Simulation summary

Crystal, Symmetry, Functional, E_form [eV per atom]
tetragonal Cs₃BeF₅, No. 140, r²SCAN, -3.2
orthorhombic RuRhP, No. 62, GGA-PBEsol, -0.6